potassium tin antimonide (KSnSb) [P63mc] by r²SCAN+rVV10 => ΔHf -0.40 eV/atom
CoPt2Zn [I4/mmm] by DFT (PBE) => ΔHf -0.27 eV/atom
lanthanum nickel antimonide (La3NiSb6) [C2/m] by DFT (r2SCAN) => ΔHf -0.94 eV/atom
SrAg4In4 intermetallic [P4/nbm] by DFT (r2SCAN) => ΔHf -0.21 eV/atom
nickel aluminum carbide (Ni3AlC) [Pm-3m] by DFT (r2SCAN) => ΔHf -0.18 eV/atom
LiZnPS4 (lithium zinc thiophosphate) [I-4] by r²SCANh => ΔHf -0.82 eV/atom
barium nickel phosphide (BaNiP2) [Cmcm] by DFT (r2SCAN) => ΔHf -0.92 eV/atom
UPt2Sn intermetallic [P63/mmc] by DFT (PBE) => ΔHf -0.60 eV/atom
As2TeSe2 [P1] by r²SCAN+D4 => ΔHf -0.05 eV/atom
Al(OH)3 (alumina trihydrate) [Cm] by r²SCAN+rVV10 => ΔHf -1.90 eV/atom [experimental value: Al(OH)3 (amorphous): formation enthalpy = -305 kcal/mol (298 K)]
cobalt zinc hydride (Co3ZnH) [P4/mmm] by DFT (PBEsol) => ΔHf 0.00 eV/atom
Ti2Al intermetallic [P63/mmc] by DFT (r2SCAN) => ΔHf -0.34 eV/atom
NaSiAsO5 [P1] by DFT (r2SCAN) => ΔHf -2.09 eV/atom
rhodium copper silicide (Rh2CuSi) [Fm-3m] by DFT (r2SCAN) => ΔHf -0.57 eV/atom
potassium cobalt sulfide (KCo4S4) [Cmmm] by DFT (r2SCAN) => ΔHf -0.58 eV/atom
Ag2PdBr6 [I4/m] by HSEsol => ΔHf -0.34 eV/atom